Calculated properties

Calculations on V_O filled by one H in low-density amorphous InGaZnO4 (mass density 5.53 g/cm³) (total charge 0, r(H–In)₁ = 1.80 Å, r(H–In)₂ = 2.04 Å, r(H···O) = 2.82 Å to the nearest O) with DFT-r2SCAN (remark: a learned potential made the glass) yield a H Bader charge of -0.43 e.